Calculated properties

## hexagonal-diamond germanium, +3.6% (10-10) biaxial strain, out-of-plane dimension fixed
HSE results
remark: doubtful: it includes the strain energy of another functional's geometry
energy relative to the unstrained cell: 32.06 meV/atom